First-principles data

[PET-MAD-S 1.6+D3(BJ) (machine-learned potential)] aluminium trichloride (space group C2/m), nanosheet, 4 layers thick: cleavage energy = 0.22 J/m2
[MACE-MPA-0+D3(BJ) (machine-learned potential)] CdI2-type MgI2 (space group P-3m1), sheet, 2 layers: cleavage energy = 0.22 J/m2
[PBE+D3(BJ)] 1T-SnSSe, nanosheet, 5 layers thick: cleavage energy = 0.37 J/m2
[PET-OMAD-S+D3(BJ) (machine-learned potential)] ZrHfS₄ (space group C2/m), nanosheet, 2 layers thick: cleavage energy = 0.71 J/m2
[rev-vdW-DF2] MoWO₆ (space group Amm2), nanosheet, 2 layers thick: cleavage energy = 0.30 J/m2
[PBE+D3(BJ)] ZrHf₂Se₆ (space group C2/m), nanosheet, layer number N = 1: cleavage energy = 0.43 J/m2
[SevenNet-0+D3(BJ) (machine-learned potential)] Bi₃SbS₂Te₄ (space group Cm), nanosheet, layer number N = 1: cleavage energy = 0.41 J/m2
[PET-OMAD-S+D3(BJ) (machine-learned potential)] ZnMgI₄ (space group P2/m), nanosheet, 2 layers thick: cleavage energy = 0.38 J/m2